Within r²SCAN, H|Ge1Si1|H at +0.02% strain with 8.5×10¹² holes per cm² is found to have a Stark shift of the gap of 44 meV.
Within LDA (rigid bands), Br|Si3|CH3 at −2.5% strain with 9×10¹² electrons per cm² is found to have a Stark shift of the gap of 21 meV, a gate voltage of 0.624 V and a capacitance-equivalent thickness of 1.48 nm.